Simulation summary

crystal	symmetry	theory	modulus of rigidity (G) [GPa]	Young's modulus E [GPa]
Ta4BeB3	#38	r²SCAN	216	514